## CaCO₃(10−14) with a Ni(001) overlayer
r2SCAN+rVV10 with HSE06 band edges results
electron barrier: 3.46 eV

## PbHfO3/Na0.5Ag0.5TaO3 on La0.5Y0.5ScO3(001)
a dielectric-dependent hybrid + SOC results
remark: this method failed a lab check: barrier for electrons
electron barrier from the first layer into the second: 0.059 eV

## cubic GaN(100) deposited on cubic BaTe(100)
r2SCAN+rVV10 results
work of separation: 1.41 J/m²
shortest distance across: 2.50 Å
interface dipole: -0.02 eV

## hexagonal ZnO(0001)A/cubic Si(111) stack, lattice match 2
HSE06 results
remark: this method missed its lab check
conduction offset (film less substrate): 0.43 eV

## tetragonal Nb₄N₅(100)/tetragonal HfSiO₄(101) Schottky contact
r2SCAN+rVV10 with HSE06 band edges results
remark: this method failed a lab check: a barrier's change between two metals on one substrate
electron barrier: 3.16 eV
hole barrier: 4.13 eV

## Pb(001) on TaN(110) (rock salt structure)
r2SCAN+rVV10 results
spacing: 2.41 Å

## GaN(11−20) with a Pt(001) overlayer
r2SCAN+rVV10 results
spacing: 2.00 Å

## substitutional Al at the SiO₂/Si(001) interface, Si site, abrupt interface model, 1.69×10¹⁴/cm²
HSE06 results
remark: includes band bending; an idealized interface; this method failed its lab check
potential step from the dopant (rise of SiO2's bands against Si's): 0.58 eV

## tetragonal YSi₂(103) deposited on tetragonal MgF₂(100)
r2SCAN+rVV10 results
remark: this method failed a lab check: work of separation
work of separation: 0.60 J/m²

## PtSn2 on N-terminated diamond(110)
r2SCAN results
interface energy: 6.37 J/m²

## Pm-3m YAg(110) on P21/c As2S3(010)
r2SCAN+rVV10 results
remark: this method failed a lab check: work of separation
work of separation: 2.87 J/m²

## a-Ta₀.₉Pr₀.₁O₂.₄/Si stack
r2SCAN results
remark: a learned potential made the glass; this method failed its lab check
insulator density: 6.926 g/cm³
insulator's optical permittivity: 3.963

## hexagonal InGaO₃(0001)/hexagonal MoS₂(0001) stack
r2SCAN+rVV10 with HSE06 band edges results
valence offset (film less substrate): -3.79 eV
conduction offset (film less substrate): -1.94 eV

## cubic ZrRu(110) deposited on cubic ZrOS(110)
r2SCAN+rVV10 results
remark: this method failed a lab check: work of separation
work of separation: 2.32 J/m²

## cubic Nb₃Te(110) deposited on orthorhombic ZrGe(010)
r2SCAN+rVV10 results
work of separation: 4.24 J/m²
shortest distance across: 2.60 Å
contact potential: -0.07 eV

## Y in place of Ni at the interface of NiSi(101) on Si(111), 1.95×10¹⁴ per cm²
HSE06 results
remark: another sort of site lies lower; a lone dopant may differ; an idealized interface; the same calculation in r2SCAN failed its lab check
segregation energy (from the interior of NiSi): -2.87 eV
shift of the electron barrier (doped less clean): -0.25 eV

## orthorhombic HfSi₂(010)/tetragonal BaSrTi₂O₆(110) [perovskite (100)] Schottky contact
r2SCAN+rVV10 with HSE06 band edges results
remark: this method failed a lab check: a barrier's change between two metals on one substrate
electron barrier: 0.21 eV
hole barrier: 3.10 eV

## triclinic HfZrO₄(110) deposited on hexagonal Ti(10-10), which rearranged
r2SCAN+rVV10 results
remark: this method missed its lab check
static permittivity of the film along the normal: 20.1

## PdCu3 on O-terminated diamond(110)
r2SCAN results
interface energy: 2.02 J/m²

## Pca21 ZrO2(100) on I-43d Sc4C3(100)
r2SCAN+rVV10 results
shortest distance across: 2.01 Å

## PdTe₂/ZnO(000-1) Schottky junction
r2SCAN results
interface energy: 1.05 J/m²

## HfN/InGaAs₂(001) Schottky junction
r2SCAN results
interface energy: 1.29 J/m²

## rhombohedral BaTiF₆(01-12) deposited on SiO₂(100) [I-42d]
r2SCAN+rVV10 results
shortest distance across: 1.64 Å

## Fm-3m Cu(100) on Pa-3 FeS2(100)
r2SCAN+rVV10 with HSE06 band edges results
remark: this method failed a lab check: a barrier's change between two metals on one substrate
electron barrier: 0.42 eV
hole barrier: 1.82 eV

## cubic PdSb₂(110)/tetragonal Cu₂HgGeS₄(110) Schottky contact
r2SCAN+rVV10 with HSE06 band edges results
remark: this method failed a lab check: a barrier's change between two metals on one substrate
electron barrier: 0.55 eV
hole barrier: 0.53 eV

## orthorhombic PtGe₂(101)/monoclinic La₂SiO₅(010) Schottky contact
r2SCAN+rVV10 with HSE06 band edges results
remark: this method failed a lab check: a barrier's change between two metals on one substrate
electron barrier: 2.63 eV
hole barrier: 3.61 eV

## orthorhombic LaLuO₃(100) deposited on cubic VN(100)
r2SCAN+rVV10 results
remark: an idealized interface; this method failed its lab check
inverse interface capacitance with relaxed ions: -0.1 m²/F
added equivalent oxide thickness with relaxed ions: 0.0 Å

## substitutional Bi on the Si site at the C54-TiSi₂(311)/Si(111) interface, 1.3×10¹⁴/cm²
HSE06 results
remark: the contact is strongly strained; an idealized interface; the same calculation in r2SCAN failed its lab check
segregation energy (from the interior of Si): -1.11 eV
segregation energy (from the interior of C54-TiSi2): -1.15 eV
partition energy (inside C54-TiSi2 less inside Si): 0.04 eV

## orthorhombic Sb₂S₃(100)/tetragonal Cu₂HgGeS₄(001) stack
r2SCAN+rVV10 with HSE06 band edges results
valence offset (film less substrate): -0.80 eV
conduction offset (film less substrate): -0.10 eV

## tetragonal IrO₂(110) deposited on rhombohedral Sb₂Te₃(0001)
r2SCAN+rVV10 results
shortest distance across: 2.04 Å
interface dipole: 1.35 eV

## I4/mcm Hf2Si(101) on P63/mmc SrCuAs(10-10)
r2SCAN+rVV10 results
remark: this method failed a lab check: work of separation
work of separation: 1.97 J/m²

## cubic Ag(100)/orthorhombic BaGeO₃(001) Schottky contact
r2SCAN+rVV10 with HSE06 band edges results
remark: this method failed a lab check: a barrier's change between two metals on one substrate
electron barrier: 1.57 eV
hole barrier: 3.94 eV